Computed values

crystal	space group	system	method	remark	formation energy [eV per atom]
BaMoV2O8	P-3m1	-	MS2	doubtful: it includes the strain energy of another functional's geometry	-2.41
Zr2PdMn3Al2	P3m1	-	MACE-MPA-0 (machine-learned potential)	-	-0.26
AgAsSeS	R3m	-	r2SCAN meta-GGA	-	-0.08
ordered HgBe2Se1.5Te1.5	P3m1	-	GGA-PBEsol	-	-0.31
Mo2Hf2C3	R3m	-	r2SCAN meta-GGA	-	-0.54
ordered WS0.5Se0.5Te	P3m1	-	r2SCAN meta-GGA	doubtful: it includes the strain energy of another functional's geometry	-0.35
NbCo7	Fm-3m	-	RPA@PBEsol	doubtful: it includes the strain energy of another functional's geometry	0.06
Fe2Pt3Pd7	C2/m	-	HSE06 hybrid DFT	-	-0.29
InScS2	P2	-	GGA-PBEsol	-	-1.11
HfSn2S6	C2/m	-	PET-OMat-S (machine-learned potential)	doubtful: it includes the strain energy of another functional's geometry	-0.74
La2MnPt3As4	P-4m2	ferromagnetic	GGA-PBEsol	-	-0.88
CaAuAg3	I4mm	-	LAK	doubtful: it includes the strain energy of another functional's geometry	-0.22